Computed values

Within the study of a defect (r²SCAN, against HSE06's band edges), the H interstitial (H(i)) in CdPbP14 (#62) is found to have a defect formation energy for a midgap Fermi level, minimized over the allowed atomic chemical potentials of 1.35 eV and a formation energy of H_i⁺ at the VBM of 0.30 eV.